Computed values

formula  symmetry  system  method  calculated smallest direct gap [eV]
CdMgTe2  P-4m2  +3% biaxial strain in the (001) plane  DFT (PBEsol)  1.245